We ran r²SCAN on rhombohedral CaSnS3 in R-3 and found that its highest lattice vibrational frequency is 347 1/cm, its highest LO phonon frequency at Γ is 347 1/cm, its average phonon frequency is 198 1/cm, its Debye temperature from the mean phonon frequency is 381 K, its width of the largest phonon bandgap is 0 1/cm and its ZPE is 36.9 meV/atom.
When sulvanite-type Cu3TaSe4 is calculated with r²SCAN, the highest lattice vibrational frequency is 284 1/cm, the highest LO phonon frequency at Γ is 284 1/cm, the average phonon frequency is 152 1/cm, the Debye temperature from the mean phonon frequency is 291 K, the width of the largest phonon bandgap is 60 1/cm and the ZPE is 28.2 meV/atom.
When beta-Cu2HgI4 is calculated with r²SCAN+rVV10, the highest lattice vibrational frequency is 145 1/cm, the average phonon frequency is 90 1/cm, the Debye temperature from the mean phonon frequency is 173 K, the width of the largest phonon bandgap is 23 1/cm, the ZPE is 16.7 meV/atom and the constant-volume specific heat capacity at 298 K is 0.205 J/(g K).
We ran r²SCAN+U on Co3B7O13I in R3c and found that its highest lattice vibrational frequency is 1378 1/cm, its highest LO phonon frequency at Γ is 1378 1/cm, its average phonon frequency is 607 1/cm, its Debye temperature from the mean phonon frequency is 1164 K, its width of the largest phonon bandgap is 154 1/cm and its ZPE is 112.8 meV/atom.
When davidlloydite (Zn3(AsO4)2·4H2O) is calculated with r²SCAN, the highest lattice vibrational frequency is 3541 1/cm, the highest LO phonon frequency at Γ is 3541 1/cm, the average phonon frequency is 805 1/cm, the Debye temperature from the mean phonon frequency is 1544 K, the width of the largest phonon bandgap is 1585 1/cm and the ZPE is 149.6 meV/atom.
When monoclinic Cs2Mg(SCN)4·2H2O in C2/c is calculated with r²SCAN+rVV10, the highest lattice vibrational frequency is 3742 1/cm, the highest LO phonon frequency at Γ is 3742 1/cm, the average phonon frequency is 661 1/cm, the Debye temperature from the mean phonon frequency is 1267 K, the width of the largest phonon bandgap is 1374 1/cm and the ZPE is 122.8 meV/atom.
When MgCd3O4 in Pmmm is calculated with r²SCAN, the highest lattice vibrational frequency is 551 1/cm, the highest LO phonon frequency at Γ is 548 1/cm, the average phonon frequency is 253 1/cm, the Debye temperature from the mean phonon frequency is 486 K, the width of the largest phonon bandgap is 0 1/cm and the ZPE is 47.1 meV/atom.
We ran r²SCAN on gamma′-Fe4N in Pm-3m and found that its highest lattice vibrational frequency is 708 1/cm, its average phonon frequency is 281 1/cm, its Debye temperature from the mean phonon frequency is 539 K, its width of the largest phonon bandgap is 180 1/cm, its ZPE is 52.3 meV/atom and its constant-volume specific heat capacity at 298 K is 0.438 J/(g K).
When Ba2Mg(BO3)2 in R-3m is calculated with r²SCAN, the highest lattice vibrational frequency is 1330 1/cm, the highest LO phonon frequency at Γ is 1330 1/cm, the average phonon frequency is 458 1/cm, the Debye temperature from the mean phonon frequency is 879 K, the width of the largest phonon bandgap is 252 1/cm and the ZPE is 85.2 meV/atom.
We ran r²SCAN on rhombohedral Ta6Zn7 in R-3m and found that its highest lattice vibrational frequency is 307 1/cm, its average phonon frequency is 159 1/cm, its Debye temperature from the mean phonon frequency is 306 K, its width of the largest phonon bandgap is 0 1/cm, its ZPE is 29.6 meV/atom and its constant-volume specific heat capacity at 298 K is 0.199 J/(g K).
We ran r²SCAN+rVV10 on Ba2TaAs3 in Cmcm and found that its highest lattice vibrational frequency is 260 1/cm.
We ran r²SCAN on tetragonal Li8N2Se in I4_1md and found that its highest lattice vibrational frequency is 720 1/cm, its highest LO phonon frequency at Γ is 713 1/cm, its average phonon frequency is 370 1/cm, its Debye temperature from the mean phonon frequency is 709 K, its width of the largest phonon bandgap is 32 1/cm and its ZPE is 68.7 meV/atom.